According to HISS, V_O near the a-HfO2/a-Al2O3 interface (0.5 Å deep in the a-HfO2 layer measured from interface 2, bonded to 1 Al and 3 Hf) (remark: one site in one model; not converged with the cell's size; the same calculation in HSE06 missed its lab check) has an effective correlation energy U_eff at charge state -1 of -1.04 eV.
At the r2SCAN+rVV10 level, one hafnium atom on an unsupported, defect-free monolayer of InSe (at its adsorption site) (remark: this method missed its lab check; the atom pulls one of the sheet's from its place) shows an absolute out-of-plane displacement from the sheet mid-plane of 3.12 Å.
According to r2SCAN+rVV10//rev-vdW-DF2, the surface reaction RuO3(OH)_ads → RuO4_ads + H_ads on single-crystal Ru(0001) (remark: the same calculation in rev-vdW-DF2 missed its lab check) has an intrinsic activation energy of the surface step, from the adsorbed reactant of 1.01 eV.
At the scalar-relativistic r2SCAN level, an isolated pair of neutral O and Sn atoms (lowest electronic state found, spin-unrestricted) shows a ⟨S²⟩ at 0.5 Å of 2.01, a ⟨S²⟩ at 0.6 Å of 2.01, a ⟨S²⟩ at 0.7 Å of 2.01, a ⟨S²⟩ at 0.8 Å of 2.01, a ⟨S²⟩ at 0.9 Å of 2.01 and a ⟨S²⟩ at 1 Å of 2.00.
According to ωB97M-V//ωB97X-D3(BJ), gaseous Rh(NMe2)3 (name: tris(dimethylamido)rhodium) (remark: not checked against measurements) has an IE_v of 6.88 eV and an electron affinity E(optimized neutral) − E(optimized anion) of 0.73 eV.
At the HSE06 (partly with r2SCAN force constants) + T-matrix and Boltzmann transport level, O_Ge in germanium (Ge) (off-site O (O_i-vacancy-like), q = -1, total spin moment 1 μ_B, carrier scattering not included) (remark: the same calculation in r2SCAN missed its lab check on dopants that give free carriers; leaves out scattering by the defect's spin or reorientation; rough, as it's largely extrapolated to long waves; from a small supercell, whose images affect the defect strongly; rough, as an atom is too loosely held to be harmonic) shows a 300 K lattice thermal conductivity at a defect density of 1E21 cm-3 of 8.44 W m-1 K-1.
At the RPBE//rev-vdW-DF2 level, the elementary step MoOI3* + * → MoI3* + O* on Mo3Si(110) with Si termination shows an intrinsic activation energy of the surface step, from the adsorbed reactant of 0.47 eV.
According to LAK on r2SCAN geometries, an O atom (bonded to 2 In and 1 Ga at 1.86 to 2.18 Å) in non-crystalline In–Ga–Zn oxide with [In]:[Ga]:[Zn] = 2:1:1 (melt-quench model no. 3, without defects) (remark: such values missed their lab check; a learned potential made the glass) has a ¹⁷O C_Q of -4.33 MHz.
According to r2SCAN meta-GGA, H interstitial in amorphous In-Ga-Zn-O (In:Ga:Zn = 1:3:6) (charge state -1, H bonded to Zn (1.58 Å) and In (2.23 Å), closest O 2.47 Å away from H) (remark: a learned potential made the glass; this method's wavenumbers just missed their lab check) has a wavenumber of the stiffest harmonic H mode of 1748 1/cm and a Q_B(H) of -0.44 e.
At the CCSD(T)//ωB97X-D3(BJ) level, the gas-phase dissociative ionization e⁻ + IMe → C4H5N2 (SMILES C[N+]1=[C-][N]C=C1) + CH3⁺ + 2 e⁻ (parent molecule: 1,3-dimethylimidazol-2-ylidene) shows a thermodynamic threshold energy at 0 K of 13.05 eV.
According to r2SCAN meta-GGA, an O atom (bonded to 1 In and 3 Zn; 3.50 Å from the defect) at an O vacancy holding one H (charge -1; as H on metal; the missing O was bonded to 1 In, 1 Ga and 2 Zn; nearest metals Zn at 2.0 Å, Ga at 2.0 Å, In at 2.1 Å, Zn at 2.3 Å and Zn at 3.4 Å) in non-crystalline In–Ga–Zn oxide with [In]:[Ga]:[Zn] = 1:1:2 (remark: such values missed their lab check; a learned potential made the glass; it may ionize in a larger cell; metals trap two of the electrons, and in HSE06 such forms are almost never as stable as charge +1) has a ¹⁷O C_Q of 1.45 MHz and an EFG asymmetry parameter η of 0.87.
According to transition-state theory on r2SCAN+rVV10, MoCl5 adsorbed on a full inhibitor layer of 3-hexyne (bound by hexyne → C6H9* + ½ H2; 2.7 per nm²), less one molecule per cell, on clean Cu(111) (surface cell area 1.48 nm², p = 10 Pa) (remark: not checked against measurements; the inhibitors move aside, over an unknown barrier; with estimated vibrations) has a log10 of the equilibrium fractional coverage by the intact molecule at 400 °C, ignoring reactions of 0.0.